compound  symmetry  case  theory  remark  result
CsCl-type ScAl  -  Sn at infinite dilution  DFT-r2SCAN  it replaces Al  heat of solution at saturation 1.05 eV; change of volume 7.4 Å³ per solute atom
Ni3 Pt1 Si4  P2_1/m, #11  Ga at infinite dilution  DFT-r2SCAN  it replaces Si  heat of solution at saturation 0.23 eV; change of volume 1.6 Å³ per solute atom
Nb3 Se4  P6_3/m, #176  Mo at infinite dilution  DFT-r2SCAN  it replaces Nb  heat of solution at saturation 0.09 eV; change of volume -1.7 Å³ per solute atom
Au1 N1 Sr2  Cmcm, #63  Zn at infinite dilution  DFT-r2SCAN  it replaces Au  heat of solution at saturation 0.86 eV; change of volume 3.1 Å³ per solute atom
Pb3 S1 Zr5  P6_3/mcm, #193  Sr at infinite dilution  DFT-r2SCAN  it replaces Zr  heat of solution at saturation 1.04 eV; change of volume 14.4 Å³ per solute atom
Ge3 Ti5  P6_3/mcm, #193  Ga at infinite dilution  DFT-r2SCAN  it replaces Ge  heat of solution at saturation -0.04 eV; change of volume 0.6 Å³ per solute atom
WC-type WN  -  Co at infinite dilution  DFT-r2SCAN  it replaces W  heat of solution at saturation -1.01 eV; change of volume -1.7 Å³ per solute atom; solute moment 1.7 μB
Ge3 V5  I4/mcm, #140  P at infinite dilution  DFT-r2SCAN  it replaces Ge  heat of solution at saturation 0.20 eV; change of volume -4.8 Å³ per solute atom
HfB12  Fm-3m  dilute Zr solute on Hf's site  DFT-r2SCAN  -  heat of solution at saturation -0.45 eV; change of volume 0.8 Å³ per solute atom
CdI2-type HfTe2  -  Si at infinite dilution  r²SCAN+rVV10  it replaces Hf  heat of solution at saturation 0.85 eV; change of volume -1.6 Å³ per solute atom
C1 N7 Ti8  Fm-3m, #225  Si at infinite dilution  DFT-r2SCAN  it replaces Ti  heat of solution at saturation 2.33 eV; change of volume -3.0 Å³ per solute atom
Ca5 Ir3 O12  P-62m, #189  Nb at infinite dilution  DFT-r2SCAN  it replaces Ir  heat of solution at saturation 0.64 eV; change of volume 1.3 Å³ per solute atom
Ru3 W1  P-6m2, #187  Mn at infinite dilution  DFT-r2SCAN  it replaces W  heat of solution at saturation 0.13 eV; change of volume -3.4 Å³ per solute atom; solute moment 2.9 μB
Ba1 Ge2 Mg2  I4/mmm, #139  As at infinite dilution  DFT-r2SCAN  it replaces Ge  heat of solution at saturation 0.62 eV; change of volume 4.6 Å³ per solute atom
Ag1 Cu3  P4/mmm, #123  Sn at infinite dilution  DFT-r2SCAN  it replaces Ag  heat of solution at saturation 0.01 eV; change of volume 4.7 Å³ per solute atom
L12 Mn3Ge  Pm-3m, #221  Pt at infinite dilution  DFT-r2SCAN  it replaces Ge  heat of solution at saturation 0.59 eV; change of volume 9.5 Å³ per solute atom; solute moment 0.2 μB
B2 RuAl  Pm-3m  dilute Ag solute  DFT-r2SCAN  it replaces Ru  heat of solution at saturation 0.19 eV; change of volume 3.5 Å³ per solute atom
Co1 Ru7  P-6m2, #187  Sn at infinite dilution  DFT-r2SCAN  it replaces Ru  heat of solution at saturation 0.72 eV; change of volume 6.2 Å³ per solute atom
B2 Mn5 Si1  I4/mcm, #140  Al at infinite dilution  DFT-r2SCAN  it replaces Si  heat of solution at saturation 0.85 eV; change of volume 3.9 Å³ per solute atom; solute moment -0.1 μB
Cu2 Ge1 S3  Imm2, #44  Sc at infinite dilution  DFT-r2SCAN  it replaces Ge  heat of solution at saturation 0.92 eV; change of volume 7.0 Å³ per solute atom
Ti1 W7  Im-3m, #229  Pd at infinite dilution  DFT-r2SCAN  it replaces W  heat of solution at saturation 1.82 eV; change of volume -0.3 Å³ per solute atom
P-Ti3AlC  -  Fe at infinite dilution  DFT-r2SCAN  it replaces Al  heat of solution at saturation 0.75 eV; change of volume -1.5 Å³ per solute atom; solute moment 2.8 μB
Fe4 Pt1  I4/m, #87  Al at infinite dilution  DFT-r2SCAN  it replaces Fe  heat of solution at saturation 0.89 eV; change of volume 1.0 Å³ per solute atom; solute moment -0.1 μB
alpha-WB  I4_1/amd, #141  dilute substitutional La on the W site (LaW)  DFT-r2SCAN  -  heat of solution at saturation 5.51 eV; change of volume 13.2 Å³ per solute atom